DFT results

At the hybrid DFT (HSE06) level, rubidium hydrosulfide in P4/nmm, tetragonal shows a computed E_gap of 4.09 eV.

At the hybrid DFT (HSE06) level, stibnite antimony trisulfide in Pnma, orthorhombic shows a computed E_gap of 1.83 eV. In the lab, Sb2S3 (Pnma) shows a band gap of 1.72 eV (orthorhombic, 298 K, direct).

At the DFT (r2SCAN) level, Ba3O3Si in I-42m, tetragonal shows a formation energy from the elements of -2.51 eV per atom.

At the DFT-PBE level, Na3FeO4 in P21 shows a volumetric mass density of 2.58 g/cc, an E_compound − E_competing phases of -15 meV per atom and a cohesive energy of the solid of 4.02 eV per atom.